First-principles data

crystal; system; method; remark; result
amorphous Ga-Zn mixed oxide with a molar Ga-to-Zn ratio of 2:1; "Ga atom (bonded to 4 O; 3.80 Å from the defect) at an O vacancy (charge +2; the missing O was bonded to 2 Ga and 1 Zn; nearest metals Ga at 2.3 Å, Ga at 2.5 Å, Ga at 2.6 Å, Zn at 3.1 Å and Ga at 3.4 Å)"; HSE06 on r2SCAN geometries; "such values missed their lab check; a learned potential made the glass"; quadrupole interaction constant C_Q of the ⁷¹Ga nucleus -16.7 MHz
amorphous In-Ga-Zn oxide (In:Ga:Zn = 3:2:1); "Ga atom (bonded to 5 O; to 4 O without the defect; 3.98 Å from the defect) at an O vacancy holding one H (charge -1; as H on metal; the missing O was bonded to 2 In, 1 Ga and 1 Zn; nearest metals Zn at 1.8 Å, Ga at 2.0 Å, In at 2.2 Å, In at 2.6 Å and In at 3.3 Å)"; LAK on r2SCAN geometries; "such values missed their lab check; a learned potential made the glass; it may ionize in a larger cell; metals trap two of the electrons, and in HSE06 such forms are almost never as stable as charge +1; includes a lasting rearrangement of the glass"; quadrupole interaction constant C_Q of the ⁷¹Ga nucleus 9.1 MHz
amorphous Ga-Zn mixed oxide with a molar Ga-to-Zn ratio of 5:1; "Ga atom (bonded to 4 O; to 5 O without the defect; 3.70 Å from the defect) at interstitial H (charge -1; as a hydroxyl; nearest metals Ga at 2.3 Å, Ga at 2.6 Å, Ga at 2.7 Å, Zn at 3.0 Å and Ga at 3.2 Å)"; HSE06 on r2SCAN geometries; "such values missed their lab check; a learned potential made the glass; metals trap two of the electrons; includes a lasting rearrangement of the glass"; quadrupole interaction constant C_Q of the ⁷¹Ga nucleus -20.2 MHz
amorphous form of Ga₂O₃; "Ga atom (bonded to 5 O; to 6 O without the defect; 3.64 Å from the defect) at interstitial H (charge -1; as a hydroxyl; nearest metals Ga at 2.5 Å, Ga at 2.6 Å, Ga at 2.9 Å, Ga at 3.2 Å and Ga at 3.2 Å)"; HSE06 on r2SCAN geometries; "such values missed their lab check; a learned potential made the glass; it may ionize in a larger cell; metals trap two of the electrons"; quadrupole interaction constant C_Q of the ⁷¹Ga nucleus 18.2 MHz
a-InGaZnO (In:Ga:Zn = 2:1:3); "Ga atom (bonded to 5 O; 3.76 Å from the defect) at interstitial H (charge -1; as a hydroxyl; nearest metals Zn at 2.3 Å, In at 2.5 Å, Zn at 2.6 Å, In at 2.8 Å and In at 2.8 Å)"; HSE06 on r2SCAN geometries; "such values missed their lab check; a learned potential made the glass; it may ionize in a larger cell; metals trap two of the electrons, and in HSE06 such forms are almost never as stable as charge +1"; quadrupole interaction constant C_Q of the ⁷¹Ga nucleus 10.8 MHz
amorphous In-Ga mixed oxide with a molar In-to-Ga ratio of 1:5; "Ga atom (bonded to 4 O; 3.84 Å from the defect) at interstitial H (charge +1; as a hydroxyl; nearest metals Ga at 2.5 Å, Ga at 2.6 Å, In at 2.7 Å, Ga at 3.2 Å and Ga at 3.4 Å)"; r2SCAN meta-GGA; "such values missed their lab check; a learned potential made the glass; includes a lasting rearrangement of the glass"; "quadrupole interaction constant C_Q of the ⁷¹Ga nucleus -14.3 MHz; EFG asymmetry parameter η 0.66"
amorphous Ga-Zn mixed oxide with a molar Ga-to-Zn ratio of 1:2; "Ga atom (bonded to 4 O; 3.37 Å from the defect) at interstitial H (charge -1; as a hydroxyl; nearest metals Zn at 2.5 Å, Zn at 2.6 Å, Ga at 2.7 Å, Zn at 2.7 Å and Ga at 2.7 Å)"; HSE06 on r2SCAN geometries; "such values missed their lab check; a learned potential made the glass; metals trap two of the electrons, and in HSE06 such forms are almost never as stable as charge +1; includes a lasting rearrangement of the glass"; quadrupole interaction constant C_Q of the ⁷¹Ga nucleus -10.4 MHz
a-InGaZnO (In:Ga:Zn = 2:1:1); "Ga atom (neighbours O at 1.91, 1.93, 1.95 and 2.05 Å; H at 1.59 Å; nearest metal Ga at 3.00 Å; 1.59 Å from the defect) at an O vacancy holding one H (charge -1; as H on metal; the missing O was bonded to 1 In, 1 Ga and 1 Zn; nearest metals Zn at 1.5 Å, Ga at 1.8 Å, In at 2.0 Å, Ga at 2.7 Å and Zn at 3.5 Å)"; r2SCAN meta-GGA; "such values missed their lab check; a learned potential made the glass; the structure isn't a minimum in HSE06; it may ionize in a larger cell; metals trap two of the electrons, and in HSE06 such forms are almost never as stable as charge +1; the sign means little, as η is near 1"; "quadrupole interaction constant C_Q of the ⁷¹Ga nucleus -15.8 MHz; EFG asymmetry parameter η 0.92"